rhombohedral BaCa6Mg6 (R3m) / r²SCAN / theoretical density 1.99 g/cm³ / E_hull (compound itself excluded from the hull) 45 meV per atom / cohesion energy 1.96 eV atom⁻¹ / electronic DOS g(E_F) 0.81 per eV per atom
rhombohedral CdAlSbS (R3m) / G0W0 with the Wannier-Mott model (from r2SCAN) (remark: with the binding by the Wannier-Mott model) / calculated optical energy gap from BSE on top of G0W0 1.29 eV / energy of the lowest-lying direct excitonic state at the G₀W₀+BSE level 1.29 eV
tetragonal Al4CON2 (I-42m) / r²SCAN / m*_DOS,e 0.41 mₑ / hole density-of-states effective mass 2.36 mₑ / closest approach in energy of the next band to the lowest conduction band in the vicinity of the CBM 0.60 eV / electron effective mass in the lightest direction 0.37 mₑ / effective electron mass m_n* in the direction of largest mass 0.44 mₑ / absolute CBM offset between spin channels 0.00 eV
orthorhombic CsHgI3 (Pmma) / r2SCAN+rVV10 / average volume per atom 44.0 A^3/atom
hexagonal Sc2InC (P6_3/mmc) / G₀W₀@r2SCAN / G0W0 electron lifetime at 2 eV 6.5 fs / G0W0 electron inelastic mean free path at 2 eV 2.6 nm / G0W0 electron inelastic mean free path at 5 eV 0.5 nm / G0W0 hole lifetime at 2 eV 5.7 fs / hole IMFP at 2 eV (G0W0) 1.4 nm
orpiment (As2S3) / r2SCAN+rVV10 / electron effective mass in the lightest direction 1.27 mₑ / effective electron mass m_n* in the direction of largest mass 2.16 mₑ / vertical energy gap from the conduction band edge to the next band up 0.30 eV / closest approach in energy of the next band to the lowest conduction band in the vicinity of the CBM 0.00 eV / absolute CBM offset between spin channels 0.00 eV / lowest hole effective mass in any crystal direction 0.55 mₑ
orthorhombic ScNi3B2 (Imma) / r²SCAN / net magnetization 0.00 μB/atom
ilmenite AgSbO3 (R-3) / r²SCAN / theoretical density 6.67 g/cm³ / E_hull (compound itself excluded from the hull) 19 meV per atom / cohesion energy 3.92 eV atom⁻¹
monoclinic CsPt2Bi2 (C2/m) / G₀W₀@r2SCAN / G0W0 electron lifetime at 2 eV 5.3 fs / G0W0 electron inelastic mean free path at 2 eV 2.8 nm / G0W0 electron inelastic mean free path at 5 eV 1.58 nm / G0W0 hole lifetime at 2 eV 7.4 fs / hole IMFP at 2 eV (G0W0) 1.7 nm
monoclinic Ti2Si2O7 (C2/m), without spin polarization / r2SCANh / average volume per atom 10.9 A^3/atom
c-BAs / a calculation of effective masses (r2SCAN on HSE06's structure, without spin-orbit coupling) / absolute CBM offset between spin channels 0.00 eV / vertical energy gap from the conduction band edge to the next band up 1.18 eV / closest approach in energy of the top valence band to the next lower band around the VBM 0.00 eV / lowest hole effective mass in any crystal direction 0.28 mₑ / maximum eigenvalue of the hole effective-mass tensor 0.28 mₑ / splitting between the spin-up and spin-down valence band maxima 0.00 eV
orthorhombic ordered SnSe0.5S0.5 (Pmc2_1) / r2SCAN+rVV10 / calculated band gap 0.74 eV